Simulation summary

1. Si2AsP, 2D slab, in-plane εxx = εyy = +2%: HSE06@PBE calculated band gap 2.3 eV
2. aluminum nitride (AlN), 2D slab, in-plane εxx = εyy = -1.6%: DFT-HSE06 electron affinity 2.0 eV
3. PtCu4 (R-3m), under biaxial strain of +1.5% in the (0001) plane: DFT-r2SCAN volume 13 Å³/atom
4. PtPd3SiGe3 (Pm): vdW-DF2 volume 19 Å³/atom